| formula | symmetry | method | hole mass (harmonic mean over directions) [m_e] | shear modulus (Hill average) [GPa] | Young's modulus (Hill average) [GPa] | elastic constant C11 [GPa] | elastic constant C12 [GPa] |
|---|---|---|---|---|---|---|---|
| YSi2TaO8 | I-4m2 | LDA | 2.378 | 103.1 | 269.4 | 440.1 | 67.69 |